Calculated properties

r²SCAN predicts that Chevrel-phase Mo₃S₄ (evaluated at temperature T = 600 K) has a frequency below which heat is carried (50%) of 48 cm-1 and a frequency below which heat is carried (90%) of 117 cm-1.